Simulation summary

| compound | system | method | remark | stable charge state at the a-InGaZnO4 VBM [e] |
|---|---|---|---|---|
| C_O with an additional H near the a-SiO2/a-InGaZnO4 interface, model 2 | 1.7 Å into the amorphous SiO2 from interface 1 | r²SCAN | one site in one model; shallow levels aren't counted; the passivant doesn't stay bonded at the defect; a nearby site is lower; a lower state of another sort isn't counted; includes a wider rearrangement of the stack; a more oxidized form may be more stable | 5 |